[vdW-DF3-opt1] Mg2Cd2ZnS3Se2 [Cm] (remark: doubtful: it includes the strain energy of another functional's geometry): energy of mixing from Cd4ZnS3Se2 and Mg4ZnS3Se2 in the Cm structure = 2.868 meV/atom